Simulation summary

With DFT-r2SCAN, we obtain for a neutral Pt vacancy defect (site 1 of 2) in TiSnPt2S8 [P3m1, No. 156] (periodic cell with 36 atoms) (remark: doubtful: the moment doesn't fit the electron count, so bands are partly filled on this k-mesh) a net spin moment of the cell of 2.768 μB and a largest spin moment on one atom of 0.461 μB.

Calculations on S substituting for Cl (site 3 of 6) in FeCl3 [P1] (1 in 24) with DFT (LDA) yield a net spin moment of the cell of 1 μB and a largest spin moment on one atom of 3.737 μB.

With r2SCAN+D3(BJ)-ATM, we obtain for a Ba dopant on a Rb site in RbICl [P-1, No. 2] (substituted fraction x = 1/10) a net spin moment of the cell of 1 μB and a largest spin moment on one atom of 0.418 μB.

With DFT-r2SCAN, we obtain for Ca substituting for Na (site 1 of 2) in Na2InRhO4 [P2/m] (1 in 8) a net spin moment of the cell of 1 μB and a largest spin moment on one atom of 0.741 μB.

Calculations on a Pd dopant on an Al site in Mn2CoAl [F-43m, No. 216] (substituted fraction x = 1/8) with r2SCAN+rVV10 (remark: doubtful: the moment doesn't fit the electron count, so bands are partly filled on this k-mesh) yield a net spin moment of the cell of 61.59 μB and a largest spin moment on one atom of 3.538 μB.

With DFT-r2SCAN, we obtain for an Al dopant on a Cd site in CsCdBiBr6 [P312, No. 149] (substituted fraction x = 1/6) a net spin moment of the cell of 1 μB and a largest spin moment on one atom of 0.150 μB.

With r2SCAN+rVV10, we obtain for a C dopant on a N site (next to 4 Sc and 2 Y) in YSc6InN8 [C2/m, No. 12] (substituted fraction x = 1/16) a net spin moment of the cell of 1 μB and a largest spin moment on one atom of 0.572 μB.

With r2SCAN+D3(BJ)-ATM, we obtain for a Mo dopant on a vanadium site in TiAl3-type VPd3 (substituted fraction x = 1/8) (remark: doubtful) a net spin moment of the cell of 9.367 μB.

Calculations on a neutral Ga vacancy defect in InGaAl2N4 [P-42c, No. 112] (periodic cell with 32 atoms) with vdW-DF-cx yield a net spin moment of the cell of 1 μB and a largest spin moment on one atom of 0.241 μB.

With DFT-r2SCAN, we obtain for a neutral Si vacancy defect in CaSiF6 [R-3, No. 148] (periodic cell with 32 atoms) a net spin moment of the cell of 4 μB and a largest spin moment on one atom of 0.656 μB.

With WC, we obtain for a Sb dopant on a Mg site (site 2 of 2) in Mg2ZnS3 [Cc, No. 9] (substituted fraction x = 1/12) a net spin moment of the cell of 1 μB and a largest spin moment on one atom of 0.262 μB.

With DFT-r2SCAN, we obtain for an Au dopant on a Pt site in Rb3PtH5 [P4/mbm, No. 127] (substituted fraction x = 1/4) a net spin moment of the cell of 1 μB and a largest spin moment on one atom of 0.030 μB.

With DFT-PBEsol, we obtain for a vanadium dopant on a Si site (site 4 of 4) in SiO2 [C2, No. 5] (12.5% V substitution) a net spin moment of the cell of 1 μB and a largest spin moment on one atom of 0.754 μB.

With PBEsol+SOC, we obtain for a Fe dopant on a Si site in ilmenite-type ZnSiO3 (substituted fraction x = 1/8) a net spin moment of the cell of 2 μB, a largest spin moment on one atom of 1.704 μB and a largest orbital moment on one atom, in size of 0.005 μB.

Calculations on a Ti dopant on an In site (site 3 of 3) in In5Al2As7 [I-4m2, No. 119] (substituted fraction x = 1/10) with DFT (LDA) (remark: doubtful: the moment doesn't fit the electron count, so bands are partly filled on this k-mesh) yield a net spin moment of the cell of 0.556 μB and a largest spin moment on one atom of 0.470 μB.

With r2SCAN+D3(BJ), we obtain for a Mg dopant on a Li site in LiIrF6 [R-3, No. 148] (substituted fraction x = 1/4) a net spin moment of the cell of 7 μB and a largest spin moment on one atom of 1.036 μB.